First-principles data

formula; symmetry; system; method; remark; result
monoclinic ordered SrZn0.5Cd1.5GaSi; C2, No. 5; -; r²SCAN+SOC; doubtful: it includes the strain energy of another functional's geometry; enthalpy of formation -0.36 eV/atom
monoclinic ordered In0.75Ga0.25Se0.75S0.25; Cm, No. 8; +1% uniaxial strain along [001]; SevenNet-0+D3(BJ) (machine-learned potential); without LO-TO splitting; ω_max(Γ) 266 cm^-1
hcp metallic silver; P6_3/mmc, No. 194; -1% biaxial strain in the (11-20) plane; EAM (force field); -; frequency of the lowest Γ-point optical mode (negative values denote imaginary frequencies) 79.58 cm^-1
cubic MnAu2Ga; Fm-3m, No. 225; -; PET-OMat-S (machine-learned potential); without LO-TO splitting; ω_max(Γ) 157 cm^-1
monoclinic RbVBr6; C2/m, No. 12; -; HSE06; doubtful; electron band mass 1.76 m0
monoclinic ordered SnPtSTe2.5Se0.5; Cm, No. 8; -; PBEsol; -; frequency of the lowest Γ-point optical mode (negative values denote imaginary frequencies) 47.61 cm^-1
tetragonal SrCu2Te2; I4/mmm, No. 139; +1.2% uniaxial strain along [100]; HSE06; -; frequency of the lowest Γ-point optical mode (negative values denote imaginary frequencies) 42.47 cm^-1
tetragonal Hf2WPd; P4/mmm, No. 123; +4.5% uniaxial strain along [110], other dimensions held; PET-OMat-S (machine-learned potential); -; "energy relative to the unstrained structure 25.71 meV per atom; tension-positive uniaxial stress 9.563 GPa"
Al2SiSe; I-42d; -; LDA; -; θD^el 390.5 K
cubic CaLaZn4; F-43m, No. 216; -; r2SCAN; -; cell volume per atom 20.3 Å³/atom
In2AlP2Sb; Cm; -; AK13; doubtful; hole effective mass (harmonic mean over directions) 0.486 m0
Sc6AlN7; Immm; +0.8% biaxial strain in the (001) plane; PBEsol; -; cell volume per atom 10.9 Å³/atom